trigonal VPtS2Se2 in No. 156
functional: PET-OMat-S (machine-learned potential)
remark: doubtful: it includes the strain energy of another functional's geometry
enthalpy of formation: -0.50 eV atom⁻¹

CuAl4 in R-3m
functional: MACE-MPA-0 (machine-learned potential)
enthalpy of formation: -0.05 eV atom⁻¹